{"formula": "hexagonal intermetallic NbAu2", "sg": "P6/mmm, no. 191", "case": "In_Au center, 1 in 18", "xc": "r2SCAN+SOC", "remark": "doubtful: it includes the strain energy of another functional's geometry", "substitution energy [eV]": 0.7}
{"formula": "hexagonal intermetallic Y3NiSn5", "sg": "P-62m, no. 189", "xc": "r2SCAN+rVV10", "enthalpy of formation [eV per atom]": -0.6}
{"formula": "ScTaFe4", "sg": "F-43m", "case": "neutral N interstitial, 24-atom cell, from the pure elements", "xc": "PBEsol", "E_form [eV]": -0.6}
{"formula": "Mg3Ga2Si3N8", "sg": "P-4", "case": "neutral Mg vacancy (site 2 of 2), 32-atom cell, from the pure elements", "xc": "r²SCAN", "E_form [eV]": 6.3}
{"formula": "zeta-Cu10Sn3", "sg": "P63/m, no. 176", "case": "Au_Cu center (site 1 of 4), 1 in 20", "xc": "r2SCAN-L", "average DOS within approximately ±0.4 eV of the Fermi level [states/eV per atom]": 0.229}
{"formula": "Ba2Pt3AgSn4", "sg": "P-4m2", "case": "Cd substituting for Sn (site 1 of 3), 1 in 16", "xc": "TASK", "average DOS within approximately ±0.4 eV of the Fermi level [states/eV per atom]": 0.447}
{"formula": "tetragonal lanthanum iron silicide (LaFeSi3)", "sg": "I4mm, no. 107", "xc": "r²SCAN", "enthalpy of formation [eV per atom]": -0.5}
{"formula": "Sc6Ru5Sn", "sg": "C2/m", "case": "Lu substituting for Sc (9-fold site), 1 in 12", "xc": "r²SCAN", "substitution energy [eV]": 0.4}